Simulation summary

TiRh4ZnInGa (I-4m2) by SG4 (remark: doubtful: it includes the strain energy of another functional's geometry) => enthalpy of mixing ΔH$_{mix}$ from the P4/mmm end members TiRh$_4$Zn$_2$Ga and TiRh$_4$In$_2$Ga 1.733 meV per atom